Calculated properties

r2SCAN gives KTlSiSe3 (C2/m) a bulk modulus of 16 GPa.
the RPA on formation and cohesion (on r2SCAN's orbitals) gives YFeCo (Imma, orthorhombic) a cohesive energy by the RPA of 4.37 eV per atom.